Computed values

Crystal, Symmetry, Case, Method, Remark, Result
PdAuTl2, P-3m1, -, DFT (r2SCAN), -, formation enthalpy -0.14 eV/atom
DyHCl2, P63/mmc, -, r²SCAN+rVV10, 4f moments left out, net magnetization 0.00 μ_B/atom
CdGa4Sb4Se, R3m, -, hybrid DFT (HSE06), -, "HSE06 lattice thermal conductivity in the a direction at room temperature from the phonon BTE 13.18 W/(m·K); κL along b at room temperature (BTE, HSE06) 13.18 W/(m·K); c-axis lattice thermal conductivity at room temperature from the Boltzmann transport equation with HSE06 8.08 W/(m·K); Λ50 at room temperature (phonon BTE, HSE06) 175.1 nm; isotopically pure mean κL at room temperature (HSE06, BTE) 11.71 W/(m·K); fractional four-phonon scattering rate Γ4/Γ_tot of heat-carrying phonons at room temperature from the HSE06 Boltzmann transport equation (BTE) 16.3 %"
CeTh3O8, R-3m, (10-14) surface, DFT (r2SCAN), -, ionization energy 6.18 eV